DFT results

When YbMnSb2 (P4/nmm, No. 129) (+−+− spin arrangement) is calculated with PBEsol (remark: 4f moments left out), the net spin moment is 0.00 Bohr magnetons per atom.
We ran mBEEF on Mo2WVSe5Te3 (Pm, No. 6) and found that its theoretical band-gap energy is 0.00 eV.
We ran LDA on Pb4CdSe2Te3 (R3m, No. 160) (remark: doubtful: it includes the strain energy of another functional's geometry) and found that its heat of formation is -0.19 eV atom⁻¹.
When MgNb2B6 (P6/mmm, No. 191) is calculated with PET-MAD-S 1.6 (machine-learned potential), the heat of formation is -0.61 eV atom⁻¹.
We ran vdW-DF3-opt2 on Ca2Cd3Cu2 (C2/m) (+1.6% biaxial strain in the (001) plane) and found that its density of states within about 0.2 eV of the Fermi energy is 0.477 states/eV per atom.
When PdPbCl6 (R-3m) is calculated with rev-vdW-DF2, the volume per atom is 26.7 Å^3/atom.
We ran r²SCAN+D3(BJ) on HfTe2 (P6_3mc, No. 186) (biaxial ε_∥ = +1.6%, (0001) plane) and found that its lattice constant a is 4.033 Å, its cell length c is 13.62 Å, its ρ is 7.509 g/cm³, its avg. NN distance r_NN is 2.890 Å, its minimum first-shell distance around Hf is 2.888 Å and its longest Hf–neighbour distance in the first coordination sphere is 2.894 Å.
We ran PBEsol on La2CdZnBi2O2 (P-4m2, No. 115) and found that its wavenumber of the lowest-lying optical phonon at the Brillouin zone centre (negative if imaginary) is 35.02 1/cm.
When MgY2Pd3 (P4/mmm, No. 123) is calculated with HSE06, the theoretical band-gap energy is 0.00 eV.
When CaFe4Sb12 (Im-3, No. 204) (ISPIN = 1) is calculated with WC, the density of states within about 0.4 eV of the Fermi energy is 0.942 states/eV per atom.
When a 2D sheet of NbSe2Cl2 is calculated with GW (G0W0 from r²SCAN), the theoretical smallest direct gap is 3.043 eV.
When C16H11N3 (P-1, No. 2) is calculated with HLE16 (remark: doubtful), the m_e* is 8.40 m0.
We ran r²SCAN on MnFe3Ni3 (R3m, No. 160) (remark: doubtful) and found that its heat of formation is 0.07 eV atom⁻¹.
We ran r²SCAN on InGa3Al2N6 (C222, No. 21) and found that its heat of formation is -0.84 eV atom⁻¹.
When C16H10ZnN4S4 (C2, No. 5) (biaxial ε_∥ = +2%, (010) plane) is calculated with rVV10, the m_e* is 2.84 m0.
When Ta8Re (I4/mmm) is calculated with SevenNet-l3i5 (machine-learned potential), the Hill-averaged shear modulus G_H is 27.01 GPa, the Hill Young's modulus E_H is 77.78 GPa, the C11 is 258.0 GPa, the C12 is 192.8 GPa, the C13 is 196.3 GPa and the C33 is 258.8 GPa.